1. β-PdZn (space group P4/mmm), DFT-r2SCAN optimised crystal structure: r2SCAN + Boltzmann transport with a constant relaxation time (remark: this method missed its lab check on Hall coefficients for a constant mean free path; the mean Hall coefficient's sign depends on the scattering that is assumed; so anisotropic that a polycrystal's value can lie far from the mean) ordinary R_H at 295 K (H ∥ a, low-field limit, negative if electron-like) -0.179 ×10⁻¹⁰ m³/C, R_H (ordinary, B → 0, B ∥ c, T = 295 K, negative if electron-like) 1.19 ×10⁻¹⁰ m³/C, ordinary Hall effect (OHE) coefficient averaged over orientations at 295 K (weak field, negative for electrons) 0.278 ×10⁻¹⁰ m³/C
2. Ni2TaAl (space group Fm-3m), r2SCAN structure: PBEsol + Boltzmann transport with a constant relaxation time (remark: the same calculation in r2SCAN missed its lab check on Hall coefficients for a constant mean free path; the lattice has imaginary phonons at 295 K in one or more functionals) ordinary R_H at 295 K (low-field limit, negative if electron-like) 1.37 ×10⁻¹⁰ m³/C
3. skutterudite NiSb3, DFT-r2SCAN optimised crystal structure: r2SCAN + Boltzmann transport with a constant mean free path (remark: this method missed its lab check) ordinary R_H at 295 K (low-field limit, negative if electron-like) -7.47 ×10⁻¹⁰ m³/C
4. Pd2Al (space group Pnma), r2SCAN structure, axes b < a < c: PBEsol + Boltzmann transport with a constant relaxation time (remark: the same calculation in r2SCAN missed its lab check on Hall coefficients for a constant mean free path; the mean Hall coefficient's sign depends on the scattering that is assumed) ordinary R_H at 295 K (H ∥ a, low-field limit, negative if electron-like) 1.91 ×10⁻¹⁰ m³/C, ordinary Hall coefficient for B ∥ b and ω_cτ ≪ 1 at 295 K (R_H < 0 for electrons) -0.114 ×10⁻¹⁰ m³/C, R_H (ordinary, B → 0, B ∥ c, T = 295 K, negative if electron-like) 2.29 ×10⁻¹⁰ m³/C, ordinary Hall effect (OHE) coefficient averaged over orientations at 295 K (weak field, negative for electrons) 1.36 ×10⁻¹⁰ m³/C
5. tetragonal SnP (space group I4mm), DFT-r2SCAN optimised crystal structure: r2SCAN + Boltzmann transport with a constant mean free path (remark: this method missed its lab check; so anisotropic that a polycrystal's value can lie far from the mean) ordinary R_H at 295 K (H ∥ a, low-field limit, negative if electron-like) -2.99 ×10⁻¹⁰ m³/C, R_H (ordinary, B → 0, B ∥ c, T = 295 K, negative if electron-like) -2.79 ×10⁻¹⁰ m³/C, ordinary Hall effect (OHE) coefficient averaged over orientations at 295 K (weak field, negative for electrons) -2.92 ×10⁻¹⁰ m³/C
6. orthorhombic ScNiP (space group Pnma), at the r2SCAN equilibrium geometry, lattice constants ordered b < a < c: HSE06 + Boltzmann transport with a constant mean free path (remark: the same calculation in r2SCAN missed its lab check; its Fermi surface is small, so slight doping could change this greatly; this method found a gap on its coarse mesh, which may be false; the mean Hall coefficient's sign depends on the scattering that is assumed; so anisotropic that a polycrystal's value can lie far from the mean) ordinary R_H at 295 K (H ∥ a, low-field limit, negative if electron-like) -824 ×10⁻¹⁰ m³/C, ordinary Hall coefficient for B ∥ b and ω_cτ ≪ 1 at 295 K (R_H < 0 for electrons) 98.8 ×10⁻¹⁰ m³/C, R_H (ordinary, B → 0, B ∥ c, T = 295 K, negative if electron-like) 699 ×10⁻¹⁰ m³/C, ordinary Hall effect (OHE) coefficient averaged over orientations at 295 K (weak field, negative for electrons) -8.61 ×10⁻¹⁰ m³/C
7. orthorhombic Pd5Al3 (space group Pbam), DFT-r2SCAN optimised structure, c_0 < a_0 < b_0: PBEsol + Boltzmann transport with a constant mean free path (remark: the same calculation in r2SCAN missed its lab check; a component's sign depends on the scattering that is assumed) ordinary R_H at 295 K (H ∥ a, low-field limit, negative if electron-like) -2.52 ×10⁻¹⁰ m³/C, ordinary Hall coefficient for B ∥ b and ω_cτ ≪ 1 at 295 K (R_H < 0 for electrons) -5.71 ×10⁻¹⁰ m³/C, R_H (ordinary, B → 0, B ∥ c, T = 295 K, negative if electron-like) -4.55 ×10⁻¹⁰ m³/C, ordinary Hall effect (OHE) coefficient averaged over orientations at 295 K (weak field, negative for electrons) -4.26 ×10⁻¹⁰ m³/C
8. cubic NbIr3 (space group Pm-3m): r2SCAN + Boltzmann transport with electron-phonon scattering (remark: this method missed its lab check on Hall coefficients for a constant mean free path) ordinary R_H at 295 K (low-field limit, negative if electron-like) 5.98 ×10⁻¹⁰ m³/C, lattice-scattering-limited Hall mobility at 295 K 78 cm²/(V s)
9. Sc3P2 (space group Pnma), r2SCAN structure, axes b < a < c: PBEsol + Boltzmann transport with a constant relaxation time (remark: the same calculation in r2SCAN missed its lab check on Hall coefficients for a constant mean free path; the mean Hall coefficient's sign depends on the scattering that is assumed; so anisotropic that a polycrystal's value can lie far from the mean) ordinary R_H at 295 K (H ∥ a, low-field limit, negative if electron-like) 2.50 ×10⁻¹⁰ m³/C, ordinary Hall coefficient for B ∥ b and ω_cτ ≪ 1 at 295 K (R_H < 0 for electrons) 4.12 ×10⁻¹⁰ m³/C, R_H (ordinary, B → 0, B ∥ c, T = 295 K, negative if electron-like) -2.43 ×10⁻¹⁰ m³/C, ordinary Hall effect (OHE) coefficient averaged over orientations at 295 K (weak field, negative for electrons) 1.40 ×10⁻¹⁰ m³/C
10. hexagonal SrIn3 (space group P63/mmc), DFT-r2SCAN optimised crystal structure: HSE06 + Boltzmann transport with a constant mean free path (remark: the same calculation in r2SCAN missed its lab check) ordinary R_H at 295 K (H ∥ a, low-field limit, negative if electron-like) 2.00 ×10⁻¹⁰ m³/C, R_H (ordinary, B → 0, B ∥ c, T = 295 K, negative if electron-like) 7.64 ×10⁻¹⁰ m³/C, ordinary Hall effect (OHE) coefficient averaged over orientations at 295 K (weak field, negative for electrons) 3.88 ×10⁻¹⁰ m³/C
11. L21 Ni2TiSn, DFT-r2SCAN optimised crystal structure: r2SCAN + spin-orbit coupling + Boltzmann transport with a constant mean free path (remark: the same calculation in r2SCAN missed its lab check; the lattice has imaginary phonons at 295 K in one or more functionals) ordinary R_H at 295 K (low-field limit, negative if electron-like) 3.01 ×10⁻¹⁰ m³/C
12. face-centered cubic Au, DFT-r2SCAN optimised crystal structure: r2SCAN + spin-orbit coupling + Boltzmann transport with a constant relaxation time (remark: the same calculation in r2SCAN missed its lab check on Hall coefficients for a constant mean free path) ordinary R_H at 295 K (low-field limit, negative if electron-like) -0.776 ×10⁻¹⁰ m³/C
13. monoclinic Pt5Bi8I3 (space group C2/m), r2SCAN-optimized geometry with lattice parameters b < c < a: LAK + Boltzmann transport with a constant mean free path (remark: the same calculation in r2SCAN missed its lab check; without dispersion, so weakly bound layers or chains may lie too far apart; so anisotropic that a polycrystal's value can lie far from the mean) ordinary Hall effect (OHE) coefficient averaged over orientations at 295 K (weak field, negative for electrons) 23.2 ×10⁻¹⁰ m³/C
14. cubic RbTe2O6 (space group Fd-3m), DFT-r2SCAN optimised crystal structure: HSE06 + Boltzmann transport with a constant mean free path (remark: the same calculation in r2SCAN missed its lab check; its Fermi surface is small, so slight doping could change this greatly; the mean Hall coefficient's sign depends on the scattering that is assumed) ordinary R_H at 295 K (low-field limit, negative if electron-like) 50.4 ×10⁻¹⁰ m³/C
15. hexagonal MoNiP2 (space group P63/mmc), DFT-r2SCAN optimised crystal structure: r2SCAN + spin-orbit coupling + Boltzmann transport with a constant relaxation time (remark: the same calculation in r2SCAN missed its lab check on Hall coefficients for a constant mean free path; the mean Hall coefficient's sign depends on the scattering that is assumed) ordinary R_H at 295 K (H ∥ a, low-field limit, negative if electron-like) 5.15 ×10⁻¹⁰ m³/C, R_H (ordinary, B → 0, B ∥ c, T = 295 K, negative if electron-like) -7.28 ×10⁻¹⁰ m³/C, ordinary Hall effect (OHE) coefficient averaged over orientations at 295 K (weak field, negative for electrons) 1.01 ×10⁻¹⁰ m³/C
16. orthorhombic YAlGe (space group Cmcm), after r2SCAN structural relaxation, unit cell with a < c < b: r2SCAN + spin-orbit coupling + Boltzmann transport with a constant mean free path (remark: the same calculation in r2SCAN missed its lab check; a component's sign depends on the scattering that is assumed; so anisotropic that a polycrystal's value can lie far from the mean) ordinary R_H at 295 K (H ∥ a, low-field limit, negative if electron-like) 0.639 ×10⁻¹⁰ m³/C, ordinary Hall coefficient for B ∥ b and ω_cτ ≪ 1 at 295 K (R_H < 0 for electrons) 0.250 ×10⁻¹⁰ m³/C, R_H (ordinary, B → 0, B ∥ c, T = 295 K, negative if electron-like) 10.9 ×10⁻¹⁰ m³/C, ordinary Hall effect (OHE) coefficient averaged over orientations at 295 K (weak field, negative for electrons) 3.94 ×10⁻¹⁰ m³/C
17. WTe2 (space group Pmn21), r2SCAN structure, axes a < b < c: HSE06 + Boltzmann transport with a constant mean free path (remark: the same calculation in r2SCAN missed its lab check; without dispersion, so weakly bound layers or chains may lie too far apart; its Fermi surface is small, so slight doping could change this greatly; this method found a gap on its coarse mesh, which may be false; so anisotropic that a polycrystal's value can lie far from the mean) ordinary R_H at 295 K (H ∥ a, low-field limit, negative if electron-like) -26.6 ×10⁻¹⁰ m³/C, ordinary Hall coefficient for B ∥ b and ω_cτ ≪ 1 at 295 K (R_H < 0 for electrons) -25.6 ×10⁻¹⁰ m³/C, R_H (ordinary, B → 0, B ∥ c, T = 295 K, negative if electron-like) -29.5 ×10⁻¹⁰ m³/C, ordinary Hall effect (OHE) coefficient averaged over orientations at 295 K (weak field, negative for electrons) -27.2 ×10⁻¹⁰ m³/C
18. trigonal Cu2Al3 (space group P-3m1), DFT-r2SCAN optimised crystal structure: HSE06 + Boltzmann transport with a constant relaxation time (remark: the same calculation in r2SCAN missed its lab check on Hall coefficients for a constant mean free path) ordinary R_H at 295 K (H ∥ a, low-field limit, negative if electron-like) 2.02 ×10⁻¹⁰ m³/C, R_H (ordinary, B → 0, B ∥ c, T = 295 K, negative if electron-like) 1.63 ×10⁻¹⁰ m³/C, ordinary Hall effect (OHE) coefficient averaged over orientations at 295 K (weak field, negative for electrons) 1.89 ×10⁻¹⁰ m³/C
19. La4CoCd (space group F-43m), r2SCAN structure: HSE06 + Boltzmann transport with a constant relaxation time (remark: the same calculation in r2SCAN missed its lab check on Hall coefficients for a constant mean free path) ordinary R_H at 295 K (low-field limit, negative if electron-like) -19.9 ×10⁻¹⁰ m³/C
20. rock-salt LaSb (space group Fm-3m): RPBE + Boltzmann transport with electron-phonon scattering (remark: the same calculation in r2SCAN missed its lab check on Hall coefficients for a constant mean free path; without dispersion, so weakly bound layers or chains may lie too far apart) ordinary R_H at 295 K (low-field limit, negative if electron-like) -65.8 ×10⁻¹⁰ m³/C, lattice-scattering-limited Hall mobility at 295 K 82 cm²/(V s)
21. hexagonal BaTiSe3 (space group P63/mmc), DFT-r2SCAN optimised crystal structure: r2SCAN + spin-orbit coupling + Boltzmann transport with a constant relaxation time (remark: the same calculation in r2SCAN missed its lab check on Hall coefficients for a constant mean free path; without dispersion, so weakly bound layers or chains may lie too far apart; so anisotropic that a polycrystal's value can lie far from the mean) ordinary R_H at 295 K (H ∥ a, low-field limit, negative if electron-like) -45.4 ×10⁻¹⁰ m³/C, R_H (ordinary, B → 0, B ∥ c, T = 295 K, negative if electron-like) 188 ×10⁻¹⁰ m³/C, ordinary Hall effect (OHE) coefficient averaged over orientations at 295 K (weak field, negative for electrons) 32.3 ×10⁻¹⁰ m³/C
22. orthorhombic HfNiP (space group Pnma), at the r2SCAN equilibrium geometry, lattice constants ordered b < a < c: HSE06 + Boltzmann transport with a constant relaxation time (remark: the same calculation in r2SCAN missed its lab check on Hall coefficients for a constant mean free path; a component's sign depends on the scattering that is assumed) ordinary R_H at 295 K (H ∥ a, low-field limit, negative if electron-like) 3.27 ×10⁻¹⁰ m³/C, ordinary Hall coefficient for B ∥ b and ω_cτ ≪ 1 at 295 K (R_H < 0 for electrons) 0.991 ×10⁻¹⁰ m³/C, R_H (ordinary, B → 0, B ∥ c, T = 295 K, negative if electron-like) 9.46 ×10⁻¹⁰ m³/C, ordinary Hall effect (OHE) coefficient averaged over orientations at 295 K (weak field, negative for electrons) 4.57 ×10⁻¹⁰ m³/C
23. A15 Mo3Ge (space group Pm-3n), DFT-r2SCAN optimised crystal structure: r2SCAN + spin-orbit coupling + Boltzmann transport with a constant relaxation time (remark: the same calculation in r2SCAN missed its lab check on Hall coefficients for a constant mean free path; the mean Hall coefficient's sign depends on the scattering that is assumed) ordinary R_H at 295 K (low-field limit, negative if electron-like) 0.586 ×10⁻¹⁰ m³/C
24. orthorhombic ScRhSi (space group Pnma), at the r2SCAN equilibrium geometry, lattice constants ordered b < a < c: r2SCAN + Boltzmann transport with a constant mean free path (remark: this method missed its lab check; the mean Hall coefficient's sign depends on the scattering that is assumed; the bands' parts of the mean Hall coefficient nearly cancel, so unequal scattering could change even its sign) ordinary R_H at 295 K (H ∥ a, low-field limit, negative if electron-like) 2.46 ×10⁻¹⁰ m³/C, ordinary Hall coefficient for B ∥ b and ω_cτ ≪ 1 at 295 K (R_H < 0 for electrons) 1.64 ×10⁻¹⁰ m³/C, R_H (ordinary, B → 0, B ∥ c, T = 295 K, negative if electron-like) -6.12 ×10⁻¹⁰ m³/C, ordinary Hall effect (OHE) coefficient averaged over orientations at 295 K (weak field, negative for electrons) -0.672 ×10⁻¹⁰ m³/C